Calculated properties

## ordered Hf0.5Ti0.5As0.5P0.5 (P-6m2, no. 187)
LDA results
density of states within about 0.2 eV of the Fermi energy: 0.318 states/eV per atom

## NbPdCu4 (F-43m, no. 216)
MS1 results
density of states within about 0.2 eV of the Fermi energy: 0.618 states/eV per atom